Computed values

With DFT-r2SCAN, we obtain for tetragonal ordered Zr₀.₅Ti₀.₅O₂ (I4̄m2) a mass per unit volume of 4.370 g/cm^3, a mean nearest-neighbour (NN) spacing of 1.983 Å, an a of 3.896 Å, a length of lattice vector c of 10.17 Å and an average of the 6 shortest interatomic distances from the Zr site of 2.080 Å. When Zr0.5Ti0.5O2 (orthorhombic, Pbcn) is measured, the density is 5.15 g/cm³ (theoretical density from unit cell).
Calculations on trigonal AuGeBi (P3m1) with DFT-PBEsol yield a mass per unit volume of 11.38 g/cm^3, a mean nearest-neighbour (NN) spacing of 2.676 Å, an a of 4.142 Å, a length of lattice vector c of 4.701 Å and an average of the 6 shortest interatomic distances from the Bi site of 3.048 Å.
Calculations on trigonal ordered AlAs₀.₂₅Sb₀.₇₅ (P3m1) with DFT-r2SCAN yield a mass per unit volume of 4.097 g/cm^3, a mean nearest-neighbour (NN) spacing of 2.591 Å, an a of 4.268 Å, a length of lattice vector c of 14.08 Å and an average of the 4 shortest interatomic distances from the Al site of 2.624 Å.
With DFT-r2SCAN, we obtain for tetragonal Au₅PdNb₂Mg₄ (I4/mmm) a mass per unit volume of 11.12 g/cm^3, a mean nearest-neighbour (NN) spacing of 2.823 Å, an a of 4.263 Å, a length of lattice vector c of 22.58 Å, an average distance d_avg from Pd to the 12 nearest atoms of 2.864 Å and an average distance d_avg from Au to the 12 nearest atoms of 2.908 Å.
With DFT-r2SCAN, we obtain for tetragonal ordered Rb₀.₅Li₀.₅GaS₂ (I4̄) a mass per unit volume of 3.142 g/cm^3, a mean nearest-neighbour (NN) spacing of 2.440 Å, an a of 6.537 Å, a length of lattice vector c of 8.908 Å and an average of the 4 shortest interatomic distances from the Rb site of 3.096 Å.
With DFT-r2SCAN, we obtain for orthorhombic NbAu₃Se₂Te₂ (Cmm2) a mass per unit volume of 7.764 g/cm^3, a mean nearest-neighbour (NN) spacing of 2.584 Å, an a of 8.546 Å, a lattice parameter b of 8.916 Å, a length of lattice vector c of 6.158 Å and an average of the 4 shortest interatomic distances from the Au site of 2.658 Å.
Calculations on orthorhombic GaCu₅ (Cmmm) with DFT-r2SCAN yield a mass per unit volume of 8.996 g/cm^3, a mean nearest-neighbour (NN) spacing of 2.540 Å, an a of 3.624 Å, a lattice parameter b of 10.80 Å, a length of lattice vector c of 3.655 Å and an average of the 12 shortest interatomic distances from the Ga site of 2.572 Å.
Calculations on orthorhombic Al₅Ir (Pmmm) with DFT-r2SCAN yield a mass per unit volume of 6.077 g/cm^3, a mean nearest-neighbour (NN) spacing of 2.661 Å, an a of 2.869 Å, a lattice parameter b of 3.795 Å, a length of lattice vector c of 8.209 Å and an average of the 12 shortest interatomic distances from the Ir site of 2.728 Å.
With DFT-r2SCAN, we obtain for triclinic ordered Mg₀.₅Hg₀.₅SiAs₁.₅P₀.₅ (P1) a mass per unit volume of 4.853 g/cm^3, a mean nearest-neighbour (NN) spacing of 2.371 Å, an a of 5.818 Å, a lattice parameter b of 5.867 Å, a length of lattice vector c of 6.759 Å and an average of the 4 shortest interatomic distances from the Si site of 2.336 Å.
With DFT-HSE06, we obtain for triclinic In₃ZnSbTe₄ (P1) a mass per unit volume of 5.514 g/cm^3, a mean nearest-neighbour (NN) spacing of 2.736 Å, an a of 6.308 Å, a lattice parameter b of 7.709 Å, a length of lattice vector c of 7.734 Å and an average of the 4 shortest interatomic distances from the Sb site of 2.769 Å.
Calculations on monoclinic Na₂CaSiSTe₃ (Cm) with DFT-r2SCAN yield a mass per unit volume of 3.822 g/cm^3, a mean nearest-neighbour (NN) spacing of 2.539 Å, an a of 7.506 Å, a lattice parameter b of 11.11 Å, a length of lattice vector c of 6.408 Å and an angle β between the conventional lattice vectors a and c of 120.6 degrees.
Calculations on triclinic TlHHfF₆ (P1) with DFT-PBEsol yield a mass per unit volume of 5.048 g/cm^3, a mean nearest-neighbour (NN) spacing of 1.757 Å, a length of lattice vector c of 6.289 Å and an average of the 6 shortest interatomic distances from the Hf site of 2.018 Å.
With DFT-r2SCAN, we obtain for tetragonal Rh₄YP₃ (P4/mmm) a mass per unit volume of 8.283 g/cm^3, a mean nearest-neighbour (NN) spacing of 2.421 Å, an a of 3.950 Å, a length of lattice vector c of 7.626 Å and an average of the 16 shortest interatomic distances from the Y site of 3.064 Å.
With DFT-r2SCAN, we obtain for cubic AlAgRb₂Br₆ (Fm3̄m) a mass per unit volume of 4.270 g/cm^3, a mean nearest-neighbour (NN) spacing of 2.802 Å, an a of 10.69 Å and an avg. 1NN shell distance (Br site) of 2.518 Å.
Calculations on cubic InCoFeTi (F4̄3m) with DFT-r2SCAN yield a mass per unit volume of 8.487 g/cm^3, a mean nearest-neighbour (NN) spacing of 2.603 Å, an a of 6.011 Å and an average of the 8 shortest interatomic distances from the In site of 2.603 Å.
With DFT-r2SCAN, we obtain for tetragonal In₄Ni₂Y (I4/mmm) a mass per unit volume of 8.091 g/cm^3, a mean nearest-neighbour (NN) spacing of 2.845 Å, an a of 7.071 Å, a length of lattice vector c of 5.464 Å and an average of the 11 shortest interatomic distances from the In site of 2.986 Å.